DFT results

[r2SCAN+SOC] LaCuAlSi2 (100) (I-4m2), slab thickness = 6.1 Å: surface energy = 1.1 J/m²
[DFT-PBEsol] MoSi2O6 (C2/c), neutral Si-on-Mo antisite, 36-atom cell: mean outward shift of the defect site's first shell of neighbours = -0.202 Å, largest shift of a host atom = 0.348 Å
[PBEsol+DMFT] HfTiNi2Ge4 (P4mm), neutral nickel on the hafnium site, 32-atom simulation cell: largest lasting moment of a d shell in the paramagnet = 0.130 μB, largest instantaneous moment of a d shell = 1.627 μB
[DFT-r2SCAN] Hf3Ir2CuAl3 (P-62m), (10-10) surface, 12.4 Å film: mean distance to the nearest neighbour = 2.605 Å, distance between the film's outermost nuclei = 10.86 Å, shortest distance between two atoms = 2.499 Å
[SOGGA] Pt5Cu2Ga (Pbam), Ag substituting for Cu, 1 in 8 (remark: doubtful: it includes the strain energy of another functional's geometry): substitution energy = 0.7 eV
[DFT-PBEsol] Rb2CdGe (Cmcm), antimony substitutional on germanium, 1 of 8 replaced (remark: doubtful): substitution energy = -0.9 eV
[DFT-r2SCAN] Ca3Ni7B2 (C2/m): density of states within about 0.4 eV of the Fermi level = 0.380 states/eV per atom
[PET-OMat-S (machine-learned potential)] CrMo3B4 (Cm): bulk modulus = 286 GPa